PET-OMat-S (machine-learned potential) run on Ba3CoNb2O9 (space group P-3m1) finished: atomic volume = 14 A^3/atom
DFT-r2SCAN run on Ta₄V₃CrFe₄ (space group P2/m) finished: Debye temperature from elastic constants = 390.4 K
r2SCAN+SOC run on ZnSnSe (space group P3m1) finished: D(E) averaged from about 0.2 eV below to about 0.2 eV above E_F = 0.328 states/eV per atom, average Fermi velocity = 8.416 10⁵ m/s
CHGNet 0.3.0 (machine-learned potential) run on CoNi₅O₈ (space group F4̄3m), -1% (111) biaxial strain finished: ΔE vs. the undeformed cell = 1.027 meV per atom, mean in-plane stress (negative in compression) = -1.645 GPa
rev-vdW-DF2 run on NiPS3 (space group C2/m), +3% uniaxial strain along [100] finished: calculated E_g = 0.3 eV; vs experimental value: unstrained NiPS3 (monoclinic, C2/m): band gap 1.6 eV (approximate)
DFT-r2SCAN run on NbW2Mo3Co7 (space group R3m) finished: cell length a = 4.764 Å, cell length c = 25.77 Å, mass density = 11.42 g/cm³, nearest-neighbor distance averaged over all atoms = 2.484 Å, min. Mo–1NN distance = 2.669 Å, maximum first-shell Mo–neighbour separation r_max = 3.048 Å
SG4 run on Y3Ir (space group Cmcm), at 6 GPa finished: D(E) averaged from about 0.2 eV below to about 0.2 eV above E_F = 1.084 states/eV per atom
DFT-r2SCAN run on Li7NbO6 (space group R3) finished: atomic volume = 9 A^3/atom
DFT-r2SCAN run on CaAgTeBr (space group R-3m), on the lattice of CaAgTeI finished: calculated E_g = 2.2 eV
MACE-MPA-0 (machine-learned potential) run on Sc3Sn (space group Pm-3m) finished: bulk elastic modulus = 62 GPa
PBEsol+DMFT run on NiSbSe₄ (space group C2/m), at 1 GPa finished: max. long-lived d moment (PM state) = 0.209 μ_B, largest instantaneous d-shell moment m_inst = 1.103 μ_B, effective mass enhancement = 1.180
DFT-PBEsol run on CuTa2O6 (space group P42/mnm), -1.5% uniaxial strain along [110] finished: highest spin moment of any atom = 0.644 μ_B, ΔE vs. the undeformed cell = 2.191 meV per atom, uniaxial stress σ (positive in tension) = -3.902 GPa